Q: What does r²SCAN give for Ga2ZnBeAs2Te2 [P2]?
A: The ionisation energy of a hydrogen-like donor is 13.0 meV, the effective Bohr radius of a hydrogenic donor is 46.9 Å and the total (electronic + ionic) dielectric constant ε0 for screening of a point charge is 11.8.

Task: estimate the r2SCAN+U result for W2Bi7YTe2O24 [P1].
Answer: calculated min. direct gap 2.36 eV

Task: estimate the r²SCAN result for a (10-11)-oriented surface of CaBa3NaB3N6 [R-3m].
Answer: surface energy 0.9 J/m2

Q: What does r²SCAN give for VZr2YO8 [P2/c]?
A: The ΔEf is -3.5 eV/atom.

Q: What does rev-vdW-DF2 give for RhTaTe2 [Pmna]?
A: The net magnetization is 0.0 μ_B/atom.

Task: estimate the r²SCAN result for UYO4 [I41/amd].
Answer: average volume per atom 13 Å^3/atom

Task: estimate the HSE06 result for NaSi2N3 [Imm2].
Answer: calculated energy band gap 4.2 eV

Q: What does HSEsol give for Bi2Mg16Cd7Te23 [P1]?
A: The calculated band gap with SOC is 0.92 eV.